First-principles data

We ran r2SCAN ΔSCF on r2SCAN+rVV10 geometries on a C atom (in CH3; bonded to 3 H, and to Si of the surface) of reacted GaMe3 (split into C2H6Ga (on Si) and CH3 (on Si)) on Si(100)-(2×1), with one F on each dimer atom (coverage 0.85 per nm²) (remark: its lab check passed, but had no case like this; other products may be lower) and found that its core-level C 1s binding energy (from the vacuum level of the adsorbate-free surface, calibrated to one measured line) is 289.64 eV.
We ran RPBE ΔSCF on r2SCAN+rVV10 geometries on a C atom (in C5O5W; bonded to O and W; one of 3 alike) of the adsorbed product of the step W(CO)6 → W(CO)5* + CO* on bare (110)-oriented tungsten surface (surface coverage 0.88 nm⁻²) (remark: its lab check passed, but had no case like this; the product may have lower forms) and found that its core-level C 1s binding energy (from the Fermi level, calibrated to one measured line) is 285.77 eV.
When a C atom (bonded to 3 H and N; C-N 1.42 Å; one of 2 alike) of intact adsorbed ZrCp(NMe2)3 on Ru(0001)-(2×2) with 0.25 ML of O in hcp sites (surface coverage 0.99 nm⁻²) is calculated with RPBE ΔSCF on r2SCAN+rVV10 geometries (remark: its lab check passed, but had no case like this), the core-level C 1s binding energy (from the Fermi level, calibrated to one measured line) is 285.01 eV.
When a C atom (in C7H13HfN2; bonded to H, 2 C and Hf; one of 5 alike) of the adsorbed product of the step N-Hf(C5H5)(NMe2)2* + NH3 → N-Hf(C5H5)(NH2)(NMe2)* + HNMe2 (earlier: HfCp(NMe2)3 binds at N-H and loses NMe2 as HNMe2) on (0001)-oriented β-Si3N4 with surface concentrations of 6.0 × 10¹⁴ NH2/cm² and 6.0 × 10¹⁴ NH/cm² (surface coverage 0.67 nm⁻²) is calculated with HSE06 ΔSCF on r2SCAN+rVV10 geometries (remark: its lab check passed, but had no case like this; the product may have lower forms), the core-level C 1s binding energy (from the vacuum level of the adsorbate-free surface, calibrated to one measured line) is 289.07 eV.
We ran PBEsol ΔSCF on r2SCAN+rVV10 geometries on a C atom (bonded to 2 H, C and S) of intact adsorbed BuSH on bare Cu(111) (coverage 1.14 per nm²) (remark: its lab check passed, but had no case like this) and found that its core-level C 1s binding energy (from the Fermi level, calibrated to one measured line) is 285.28 eV.
When a C atom (bonded to H and 2 C; C-C 1.37 to 1.41 Å) of intact adsorbed pyrrole on SiO2 (amorphous, dried, strained and exposed Si, free OH: 1.4/nm²) (surface coverage 0.69 nm⁻²) is calculated with HSE06 ΔSCF on r2SCAN+rVV10 geometries (remark: its lab check passed, but had no case like this; one small patch, and a learned potential made the glass; the surface is metastable, as it has a lower form), the core-level C 1s binding energy (from the vacuum level of the adsorbate-free surface, calibrated to one measured line) is 291.46 eV.
When a C atom (bonded to H, N and C; one of 2 alike) of intact adsorbed pyridine on hydroxylated (-111) surface of monoclinic HfO2 with 2.3 terminal and 2.3 bridging OH groups per nm² (surface coverage 0.76 nm⁻²) is calculated with HSE06 ΔSCF on r2SCAN+rVV10 geometries (remark: its lab check passed, but had no case like this), the core-level C 1s binding energy (from the vacuum level of the adsorbate-free surface, calibrated to one measured line) is 291.46 eV.
When a C atom (bonded to 3 H and C) of intact adsorbed RuCpEt(CO)2 on am-Al2O3 with a surface OH concentration of 7.2 per nm² (surface coverage 0.90 nm⁻²) is calculated with PBEsol ΔSCF on r2SCAN+rVV10 geometries (remark: its lab check passed, but had no case like this; one small patch, and a learned potential made the glass; the surface is metastable, as it has a lower form), the core-level C 1s binding energy (from the vacuum level of the adsorbate-free surface, calibrated to one measured line) is 289.81 eV.
When a C atom (in CH3O; bonded to 3 H and O) of reacted Si(nPr)(OMe)3 (split into C5H13O2Si (on Mo) and CH3O (on Mo)) on bare Mo(110) (coverage 0.65 per nm²) is calculated with r2SCAN ΔSCF on r2SCAN+rVV10 geometries (remark: its lab check passed, but had no case like this; other products may be lower), the core-level C 1s binding energy (from the Fermi level, calibrated to one measured line) is 286.17 eV.
When a C atom (bonded to H, O and 2 C) of intact adsorbed iPrOH on bare (111)-oriented iridium surface (surface coverage 0.98 nm⁻²) is calculated with RPBE ΔSCF on r2SCAN+rVV10 geometries, the core-level C 1s binding energy (from the Fermi level, calibrated to one measured line) is 285.97 eV.
When a C atom (in C5CrO5; bonded to O and Cr; one of 2 alike) of reacted Cr(CO)6 (split into C5CrO5 (on Al and Ru) and CO (on Al and Ru)) on bare (110) face of RuAl (surface coverage 1.00 nm⁻²) is calculated with PBEsol ΔSCF on r2SCAN+rVV10 geometries (remark: its lab check passed, but had no case like this; other products may be lower), the core-level C 1s binding energy (from the Fermi level, calibrated to one measured line) is 285.67 eV.
When a C atom (bonded to H and 2 C; C-C 1.39 Å) of intact adsorbed pyridine on bare (10-10) face of AlN (surface coverage 1.08 nm⁻²) is calculated with PBEsol ΔSCF on r2SCAN+rVV10 geometries (remark: its lab check passed, but had no case like this; less sure, as electrons probably drifted into a level that the hole pulls down), the core-level C 1s binding energy (from the vacuum level of the adsorbate-free surface, calibrated to one measured line) is 291.10 eV.